| crystal | system | functional | remark | average O 1s BE shift for the 6 sites with 3 In and 1 Ga nearest neighbors (vs. the O mean in the defect-free film) [eV] | average O 1s BE shift for the 4 sites with 3 In and 1 Zn nearest neighbors (vs. the O mean in the defect-free film) [eV] | average O 1s BE shift for the 6 sites with 1 In and 2 Ga nearest neighbors (vs. the O mean in the defect-free film) [eV] | mean O 1s core-level binding-energy shift over the 6 sites bonded to 1 In, 1 Ga and 1 Zn (relative to the O mean in the defect-free film) [eV] | mean O 1s core-level binding-energy shift over the 9 sites bonded to 1 In, 1 Ga and 2 Zn (relative to the O mean in the defect-free film) [eV] | average O 1s BE shift for the 3 sites with 1 In and 2 Zn nearest neighbors (vs. the O mean in the defect-free film) [eV] |
|---|---|---|---|---|---|---|---|---|---|
| amorphous InGaZnO4 | O atom (of those within 4 Å) whose 1s level changes most at an O vacancy (charge +2) | LAK ΔSCF on r2SCAN geometries | not checked against measurements; a learned potential made the glass; without the cell's charged background, about 0.2 eV higher per unit of positive charge; some sites include a lasting rearrangement of the glass | 0.23 | 0.21 | 0.58 | 0.35 | 0.64 | -0.11 |